DFT results

amorphous germanium-selenium-sulfur (10 at.% Ge, 57 at.% Se and 33 at.% S) by r²SCAN+rVV10 (remark: a learned potential made the glass) => density (d) 3.553 g cm⁻³, modulus of elasticity in tension 12.446 GPa, average coordination number Z 2.203, mean nearest-neighbour bond distance 2.280 Å, E_form -0.002 eV/atom
iron-tantalum-niobium-phosphorus metallic glass (56 at.% Fe, 19 at.% Ta, 8 at.% Nb and 17 at.% P) by r2SCAN (remark: a learned potential made the glass) => density (d) 9.719 g cm⁻³, average coordination number Z 12.22, mean nearest-neighbour bond distance 2.668 Å, E_form -0.137 eV/atom
a-Al18.6Hf10.6Ti7.3O63.6 by r²SCAN+rVV10 (remark: a learned potential made the glass) => density (d) 5.483 g cm⁻³, modulus of elasticity in tension 141.267 GPa, mean number of nearest neighbours around a cation 5.335, mean nearest-neighbour bond distance 1.941 Å, E_form -3.391 eV/atom
a-Hf20.3La15.8Si4.5O31.5N27.9 by r²SCAN+rVV10 (remark: a learned potential made the glass) => mass per unit volume 7.64 g cm⁻³
amorphous germanium-antimony-selenium (21 at.% Ge, 39 at.% Sb and 40 at.% Se) by r²SCAN+rVV10 (remark: a learned potential made the glass) => mass per unit volume 5.34 g cm⁻³
a-IGTO (In:Ga:Sn = 42:32:26) by r²SCAN+rVV10 (remark: a learned potential made the glass) => density (d) 6.398 g cm⁻³, modulus of elasticity in tension 116.320 GPa, mean number of nearest neighbours around a cation 5.357, mean nearest-neighbour bond distance 2.057 Å, E_form -1.841 eV/atom
a-Si3.4Al2.4Te28O66.3 by r²SCAN+rVV10 (remark: a learned potential made the glass) => mass per unit volume 5.20 g cm⁻³
a-Al14.1Mg11.5Ta8Si4.6O61.8 by a learned potential => mass per unit volume 4.284 g cm⁻³, atomic density (N) 79.924 atoms/nm³, mean cation co-ordination number 4.784